DFT-LDA gives SiGe (P3m1, no. 156) a ΔH_f of 0.0 eV/atom.

LAK predicts that Ga3Al3As3Bi2Sb (Cm, no. 8) (remark: doubtful: the gap is so narrow that the bands may be crossed or inverted) has a calculated E_g of 0.1 eV.

PBEsol+D3(BJ) gives the wurtzite aluminium phosphide (11-20) surface (P63mc, no. 186) (film thickness 13.5 Å) (remark: doubtful: it includes the strain energy of another functional's geometry) an E_surf of 1.2 J m⁻².

PET-OMat-S (machine-learned potential) predicts that a neutral N vacancy (site 3 of 3) in Sc3In2N5 (R-3m, no. 166) (30-atom supercell, referenced to the pure elements) has an E_f of 3.9 eV.

r2SCAN+rVV10 gives a neutral Li interstitial in alpha-Ga2O3 (R-3c) (40-atom cell) a calculated width of the largest electronic gap close to E_F of 3.503 eV and a calculated occupied-unoccupied gap of 0.000 eV. When undoped Ga2O3 (α, corundum, R-3c) is measured, the band gap is 5.1 eV.

GGA-PBE predicts that the anti-ThCr2Si2-type Ce2BiO2 (101) surface (I4/mmm, no. 139) (film thickness 7.7 Å) has a magnetic moment per atom of 0.2 Bohr magnetons per atom.

GGA-PBE predicts that O at the N position in zinc-blende indium(III) nitride (1 in every 16 substituted) has a calculated occupied-unoccupied gap of 0.000 eV.

SevenNet-0 (machine-learned potential) predicts that TiNbGe2Si2 (C2, no. 5) (remark: without LO-TO splitting) has a maximum zone-center phonon frequency (no LO-TO splitting) of 288 1/cm.

GGA-PBE predicts that Na4SiGeO6 (Cm) has a bulk modulus B_0 of 57 GPa.

SevenNet-0 (machine-learned potential) gives the Ti3Pb (0001) surface (P63/mmc, no. 194) (film thickness 4.7 Å) an E_surf of 1.1 J m⁻².

GGA-PBE predicts that the alpha-tin (001) surface (11.6 Å layer with hydrogen surface passivation) has a slab thickness between the outermost non-H nuclei of 9.802 Å and a shortest distance between non-H atoms of 2.851 Å.

GGA-PBE predicts that the Ti2NbN3 (001) surface (I4/mmm, no. 139) (film thickness 12.8 Å) has an electron work function of 3.2 eV.

rev-vdW-DF2 predicts that As at the Se position (site 2 of 4) in TaMo3S4Se4 (P3m1, no. 156) (As doping level: 8.33%) has a unit-cell parameter a of 3.269 Å, a unit cell dimension c of 25.15 Å, an average bond length at the dopant site (3 nearest neighbors) of 2.552 Å and a ΔV_atom/V_atom of -0.534 %.

revTPSS predicts that Pb at the In position in InGa4P2As3 (R3m, no. 160) (1 in every 4 substituted) (remark: doubtful: it includes the strain energy of another functional's geometry) has a substitutional energy of 1.4 eV.

GGA-PBEsol gives the (110) surface of Ca2Ti2MnO8 (C2/m) (10.4 Å film) an E_surf of 1.0 J m⁻².

PBE0 predicts that cubic BaSnO3 (Pm-3m) has a calculated E_g of 2.7 eV. Measurements on it find a band gap of 3.1 eV (perovskite).

PET-OMAD-S (machine-learned potential) predicts that neutral B in an interstitial position in HfTi2N3 (P-3m1, no. 164) (24-atom supercell, referenced to the pure elements) has an E_f of 4.9 eV.

GGA-PBEsol gives the In3Al2GaN6 (010) surface (Cm, no. 8) (film thickness 10.0 Å) a valence band maximum below the vacuum level of 5.2 eV.

GGA-PBEsol predicts that the barium chloride (10-10) surface (P-62m, no. 189) (film thickness 13.8 Å) has an average nearest-neighbor distance of 3.035 Å, a vertical distance between the film's topmost and bottommost nuclei of 12.47 Å and a shortest interatomic distance d_min of 2.931 Å.

rSCAN gives the sodium bismuth sulfide (11-20) surface (R-3m, no. 166) (film thickness 12.2 Å) an electron affinity (EA) of 3.0 eV.

GGA-PBE predicts that PtCu2 (I4/mmm, no. 139) has a N(E) within ~0.2 eV of E_F of 0.365 states/eV per atom and a mean Fermi speed of 8.062 10⁵ m/s.

GGA-PBE predicts that bcc elemental mercury has a unit-cell parameter a of 3.888 Å, a crystal density of 11.34 g/cm3, an average nearest-neighbor distance of 3.367 Å and a shortest interatomic distance d_min of 3.367 Å. In experiments on Hg (solid, R-3m), the density is 14.193 g/cm³ (solid at melting point).

DFT-LDA predicts that Se at the As position in chalcopyrite cadmium germanium arsenide (1 in every 16 substituted) has a calculated occupied-unoccupied gap of 0.000 eV.

DFT-LDA gives the PbGe (110) surface (F-43m, no. 216) (film thickness 9.1 Å) an electron work function of 4.4 eV.